{"compound": "Heusler GaMnCo2", "space_group": "Fm-3m, #225", "system": "+2% biaxial strain parallel to (111)", "method": "N12", "density of states within about 0.2 eV of the Fermi energy [states/eV per atom]": 0.562, "Fermi-surface average of vF [10⁵ m/s]": 1.812, "spin polarisation near the Fermi level [%]": 72.45, "maximum site-projected spin moment [μB]": 2.654, "strain energy per atom [meV per atom]": 11.52, "average in-plane stress (tensile positive) [GPa]": 8.167, "experiment": "unstrained GaMnCo2 (L21, Fm-3m): ordered moment = 3 μB (for Mn)"}
{"compound": "trigonal Ni2YMgP2", "space_group": "P-3m1, #164", "method": "HSEsol", "density of states within about 0.2 eV of the Fermi energy [states/eV per atom]": 0.240}
{"compound": "orthorhombic NiLa2Ge3", "space_group": "Pmm2, #25", "method": "HSEsol", "density of states within about 0.2 eV of the Fermi energy [states/eV per atom]": 0.278}
{"compound": "rhombohedral PtCu3", "space_group": "R-3m, #166", "method": "DFT (PBEsol)", "density of states within about 0.2 eV of the Fermi energy [states/eV per atom]": 0.416, "Fermi-surface average of vF [10⁵ m/s]": 6.831}
{"compound": "cubic SnCuMg", "space_group": "F-43m, #216", "method": "BEEF-vdW", "density of states within about 0.2 eV of the Fermi energy [states/eV per atom]": 0.343, "Fermi-surface average of vF [10⁵ m/s]": 9.951, "Drude plasma energy ħω_p averaged over directions [eV]": 6.995, "product of resistivity and electron mean free path, averaged over directions [10⁻¹⁶ Ω m²]": 10.79}
{"compound": "orthorhombic PtAu", "space_group": "Pmmn, #59", "method": "DFT (PBEsol)", "density of states within about 0.2 eV of the Fermi energy [states/eV per atom]": 0.962, "Fermi-surface average of vF [10⁵ m/s]": 3.646, "Drude plasma energy ħω_p averaged over directions [eV]": 6.060, "product of resistivity and electron mean free path, averaged over directions [10⁻¹⁶ Ω m²]": 7.501}
{"compound": "V2Pt3Ir3", "space_group": "P-6m2", "method": "AM05", "density of states within about 0.2 eV of the Fermi energy [states/eV per atom]": 0.806}
{"compound": "orthorhombic GaRu2Y2", "space_group": "Immm, #71", "method": "PBEsol+SOC", "density of states within about 0.2 eV of the Fermi energy [states/eV per atom]": 0.798}
{"compound": "tetragonal CoMoNb2", "space_group": "P4/mmm, #123", "system": "+1.2% axial strain in the [001] direction", "method": "hybrid DFT (HSE06)", "density of states within about 0.2 eV of the Fermi energy [states/eV per atom]": 0.499, "spin polarisation near the Fermi level [%]": 48.11, "maximum site-projected spin moment [μB]": 1.891, "strain energy per atom [meV per atom]": 2.089, "σ_uniaxial (tensile > 0) [GPa]": 3.327}
{"compound": "rhombohedral Hf2PS2", "space_group": "R-3m, #166", "method": "HSE06+D3(BJ)", "density of states within about 0.2 eV of the Fermi energy [states/eV per atom]": 0.255}
{"compound": "RbLiCdF6", "space_group": "P312", "method": "DFT (PBEsol)", "density of states within about 0.2 eV of the Fermi energy [states/eV per atom]": 1.106, "Voigt–Reuss–Hill shear modulus [GPa]": 8.21, "VRH Young's modulus [GPa]": 22.18, "second-order elastic constant C11 [GPa]": 37.64, "second-order elastic constant C12 [GPa]": 24.61, "second-order elastic constant C13 [GPa]": 16.63}
{"compound": "D022 vanadium trialuminide", "system": "+1.6% axial strain in the [100] direction", "method": "DFT (PBEsol)", "density of states within about 0.2 eV of the Fermi energy [states/eV per atom]": 0.255, "Fermi-surface average of vF [10⁵ m/s]": 1.993, "strain energy per atom [meV per atom]": 2.202, "σ_uniaxial (tensile > 0) [GPa]": 3.045}